Simulation summary

Calculations on TiSi2 (titanium disilicide) (space group Fddd) (C54, cell axes b < a < c, all-round equal tensile stress) with DFT (r2SCAN) yield a hydrostatic stress per unit linear strain (3B, three times the bulk modulus) of 438 GPa.